Simulation summary

orthorhombic MoBr3 (Pmmn, no. 59); r2SCAN; crystal cohesive energy: 3.21 eV/atom
Na2Be4(B2O5)(BO3)2 (P1); r²SCAN+rVV10; crystal cohesive energy: 6.27 eV/atom
inverse spinel Fe2MgO4 (Imma, no. 74); r2SCAN; crystal cohesive energy: 5.27 eV/atom
Sr2Co2O5 (Ima2); r²SCAN+rVV10; crystal cohesive energy: 5.28 eV/atom
hexagonal Sn3Sc5 (P6_3/mcm, no. 193); r2SCAN; crystal cohesive energy: 4.47 eV/atom
lawsonite (CaAl2Si2O7(OH)2·H2O) (Cmcm, no. 63); r²SCAN+rVV10; crystal cohesive energy: 5.62 eV/atom
A7 Sb; r2SCAN; crystal cohesive energy: 2.55 eV/atom [expt.: cohesive energy = 2.7 eV per atom (sublimation energy)]
α-Zn2BaAs2 (Pnma, no. 62); r²SCAN+rVV10; crystal cohesive energy: 3.19 eV/atom
hexagonal La2O2S; r2SCAN; crystal cohesive energy: 6.76 eV/atom
K2AgVS4 (Fddd); r²SCAN+rVV10; crystal cohesive energy: 3.89 eV/atom
Cr3C2 (Pnma); r2SCAN; crystal cohesive energy: 5.14 eV/atom [expt.: cohesive energy = 5.59 eV per atom (from measured formation heat and elemental cohesive energies)]
monoclinic NbF5 (C2/m, no. 12), geometry optimized at the r²SCAN+rVV10 level; diffusion Monte Carlo; crystal cohesive energy: 5.09 eV/atom
cubic HgF2, geometry optimized with r2SCAN; RPA; crystal cohesive energy: 2.13 eV/atom [expt.: cohesive energy = 2.25 eV per atom (heats of formation)]
monoclinic LiNaHSiB3O8 (P2_1/c, no. 14); r2SCAN; crystal cohesive energy: 5.88 eV/atom
corundum-type V2O3; r2SCAN; crystal cohesive energy: 6.23 eV/atom [expt.: cohesive energy = 6.21 eV per atom (heats of formation)]
InI (Cmcm); r²SCAN+rVV10; crystal cohesive energy: 2.57 eV/atom [expt.: cohesive energy = 2.35 eV per atom]
CaC2-type BaO2; r²SCAN+rVV10; crystal cohesive energy: 4.81 eV/atom
β-MoMgO4; r2SCAN; crystal cohesive energy: 5.60 eV/atom
hexagonal Y5Si3 (P6_3/mcm, no. 193); r2SCAN; crystal cohesive energy: 5.11 eV/atom
SrC2-I, geometry optimized with r2SCAN; RPA; crystal cohesive energy: 5.49 eV/atom
yttrium gallium garnet (Ga5Y3O12); r2SCAN; crystal cohesive energy: 5.85 eV/atom
orthorhombic Ba2SiO4; r2SCAN; crystal cohesive energy: 6.12 eV/atom
schreibersite (Fe3P); r2SCAN; crystal cohesive energy: 4.61 eV/atom
CuSiO3·H2O (R-3); r2SCAN; crystal cohesive energy: 4.77 eV/atom
B2 IrSc (Pm-3m, no. 221), geometry optimized with r2SCAN; RPA; crystal cohesive energy: 6.67 eV/atom
Heusler GaMnRu2 (Fm-3m, no. 225); r²SCAN+rVV10; crystal cohesive energy: 5.32 eV/atom
cubic TaC, geometry optimized with r2SCAN; RPA; crystal cohesive energy: 8.31 eV/atom [expt.: cohesive energy = 8.51 eV per atom (cubic, atomization energy from thermochemical data at 298 K)]
C15 Cr2Nb; r2SCAN; crystal cohesive energy: 4.32 eV/atom
inverse Heusler GaCoFe2; r²SCAN+rVV10; crystal cohesive energy: 4.60 eV/atom
tetragonal Ta2MgO6 (P4_2/mnm, no. 136); r²SCAN+rVV10; crystal cohesive energy: 7.13 eV/atom
chalcopyrite MgSiP2; r²SCAN+rVV10; crystal cohesive energy: 3.95 eV/atom
monoclinic Rb2CO3 (P2_1/c, no. 14); r²SCAN+rVV10; crystal cohesive energy: 4.92 eV/atom